DFT results

6H-ZnS [P6_3mc], As_{S} defect (site 2 of 3), 1 in 18; r2SCAN+D3(BJ); substitution energy 2.92 eV